First-principles data

[DFT (r2SCAN)] B at the coincidence interface of Ir(111) with Ti-terminated TiN(111), one solute atom per 1.02 nm², matched at 16:13 surface cells, rotated by 13.9°, TiN strained by 0.8% and 0.8% (remark: not checked against measurements; an idealized interface, with no sites tried inside the TiN): minimum segregation energy over all sites, relative to an interstitial site in bulk Ir (negative if bound) = -0.84 eV
[DFT (r2SCAN)] B solute at the Σ5(210)[001] STGB in fcc Ir, solute on the Ir site 0.8 Å away from the interface plane, boundary area of 0.83 nm² per solute atom (remark: this method missed its lab check; the solute relaxes over 1 Å off that site): energy of the segregated solute minus that of the solute on an interstitial site in bulk Ir = -0.72 eV